Calculated properties

α-quartz silicon dioxide (P3221), H_i–B_Si complex, charge -1, spin 1/2, about C1 symmetry, nucleus: O with 2 Si at 1.60 to 1.63 Å, 2.35 Å from the atom with the most spin | r2SCAN on HSE06 geometries (remark: this charge is never the stable one; in a test radical the isotropic part was over 25% off the all-electron value) | isotropic ¹⁷O hyperfine constant A_iso -31.1 MHz | anisotropic ¹⁷O hyperfine coupling constant b (A∥ = a + 2b) -4.43 MHz